First-principles data

Formula, Space group, System, Theory, Remark, Result, lab value
HfSSe, -, "P on the S site in a sheet, 14.3% P doping", GGA-PBEsol, "doubtful: the moment doesn't fit the electron count, so bands are partly filled on this k-mesh", total magnetic moment per cell 0.778 μ_B; maximum site-projected spin moment 0.071 μ_B, -
MgAg2Al, Fm-3m, -, PBE+D3, -, theoretical energy band gap 0.0 eV, -
MgZn2O3, Cm, -, SevenNet-l3i5 (machine-learned potential), -, atomic volume 12 A^3/atom, -
CuAu-ordered GaAs0.5P0.5, -, -, GW (G0W0 from PBE), -, theoretical energy band gap 1.6 eV, "GaAs0.5P0.5 (alloy, F-43m): band gap = 2.05 eV"